DFT results

Compound & Space group & Case & Functional & Remark & Result \\
\hline
Nb$_{3}$V$_{3}$Sn$_{2}$ & R32 & - & DFT-LDA & - & mean density of states in a window of roughly ±0.2 eV centred on E$_{F}$ 1.369 states/eV per atom \\
Rb2GeS3 & C2/m & +4.5% biaxial strain in the (001) plane, other dimensions held & DFT (PBEsol) & - & average nearest-neighbor distance ⟨d$_{NN}$⟩ 2.590 Å; shortest Ge–X distance (X in the first shell) 2.178 Å; longest Ge bond length in the first coordination shell 2.308 Å \\
GaAlB$_{2}$N$_{4}$ & P3m1 & (0001) biaxial strain, ε = +0.75% & DFT (PBEsol) & - & V/N 8.5 Å³/atom \\
rock-salt CaO & Fm-3m & +2% biaxial strain in the (001) plane & r2SCAN+D3(BJ)-ATM & - & E(ε) − E(0) 8.507 meV per atom; direction-averaged in-plane stress σ$_{ip}$ (positive for tension) 4.740 GPa \\
TiS$_{2}$ & I$\bar{4}$2d & pressure: 1 GPa & DFT (PBEsol) & doubtful & hole conductivity effective mass (directional harmonic mean) 1.885 m_0 \\
BaPCl & Cc & (001) biaxial strain, ε = -2% & r2SCAN meta-GGA & - & longest Cl bond length in the first coordination shell 2.249 Å; strain along the (001) plane normal 1.812 % \\
Hf$_{3}$NbO$_{8}$ & I$\bar{4}$2m & uniaxial [001] strain of -1% & DFT (PBEsol) & - & E(ε) − E(0) 1.018 meV per atom; axial stress under uniaxial loading (tensile positive) -3.287 GPa \\
RhCu & Pmma & - & PET-OMat-S (machine-learned potential) & - & V/N 13.2 Å³/atom \\
NbWS3Te & P3m1 & +3% biaxial strain in the (0001) plane, other dimensions held & PBE+D3(BJ) & - & average nearest-neighbor distance ⟨d$_{NN}$⟩ 2.501 Å; shortest Te–X distance (X in the first shell) 2.796 Å; longest Te bond length in the first coordination shell 2.796 Å \\
Ga$_{2}$Al$_{2}$N$_{3}$As & Pm & +2% strain along the [100] axis, no transverse cell relaxation & DFT (PBEsol) & - & average nearest-neighbor distance ⟨d$_{NN}$⟩ 1.994 Å; shortest Al–X distance (X in the first shell) 1.855 Å; longest Al bond length in the first coordination shell 2.009 Å \\
Fe$_{6}$PtPd$_{5}$ & P4/mmm & uniaxial [100] strain of -2.4% & EAM (force field) & - & V/N 13.2 Å³/atom \\
Sc3In2N5 & I4/mmm & - & DFT (PBE) & - & ΔH$_{f}$ -0.97 eV per atom \\